First-principles data

Calculations on an O atom (bonded to C, and to Hf of the surface) of intact adsorbed acetone on bare (1̄11) surface of monoclinic HfO₂ (coverage 0.76 × 10¹⁴ cm⁻²) with r2SCAN ΔSCF on r2SCAN+rVV10 geometries (remark: its lab check passed, but had no case like this; a bond of the surface opens) yield an O 1s binding energy (referenced to the vacuum level of the adsorbate-free surface, calibrated to one measured line) of 535.85 eV, an E_B(O 1s) − E_B(substrate O 1s) of 0.37 eV, an initial-state contribution to the O 1s core-level shift relative to the substrate peak of -0.42 eV and a final-state contribution to the O 1s core-level shift relative to the substrate peak of 0.79 eV.
With PBEsol ΔSCF on r2SCAN+rVV10 geometries, we obtain for an O atom (bonded to C and Al; accepting an H bond from O; one of 2 alike) of intact adsorbed Al(OEt)3 on α-cristobalite SiO₂ (101) with silanol number α_OH = 4.9 nm⁻² (single silanols) (coverage 0.61 × 10¹⁴ cm⁻²) (remark: its lab check passed, but had no case like this) an O 1s binding energy (referenced to the vacuum level of the adsorbate-free surface, calibrated to one measured line) of 536.89 eV and an E_B(O 1s) − E_B(substrate O 1s) of -1.05 eV.
Calculations on a surface O atom (bonded to 3 Al, and to Si of the adsorbate; 0.1 Å below the adsorbate-free surface's top heavy atom; one of 2 alike) beside the adsorbed product of the step SiH3* → SiH2* + H* (earlier: SiH3(NiPr2) dissociates at its bond to NiPr2) on bare (0001) surface of α-Al₂O₃ (coverage 0.73 × 10¹⁴ cm⁻²) with r2SCAN ΔSCF on r2SCAN+rVV10 geometries (remark: its lab check passed, but had no case like this; the product may have lower forms) yield an O 1s binding energy (referenced to the vacuum level of the adsorbate-free surface, calibrated to one measured line) of 536.22 eV, an E_B(O 1s) − E_B(substrate O 1s) of 0.89 eV, an initial-state contribution to the O 1s core-level shift relative to the substrate peak of 0.75 eV and a final-state contribution to the O 1s core-level shift relative to the substrate peak of 0.14 eV.
With HSE06 ΔSCF on r2SCAN+rVV10 geometries, we obtain for an O atom (bonded to C, and to Zr of the surface; one of 2 alike) of intact adsorbed CO2 on OH-terminated m-ZrO₂(1̄11) (4.5 bridging OH nm⁻²) (coverage 0.75 × 10¹⁴ cm⁻²) (remark: its lab check passed, but had no case like this; a bond of the surface opens) an O 1s binding energy (referenced to the vacuum level of the adsorbate-free surface, calibrated to one measured line) of 536.57 eV and an E_B(O 1s) − E_B(substrate O 1s) of 1.94 eV.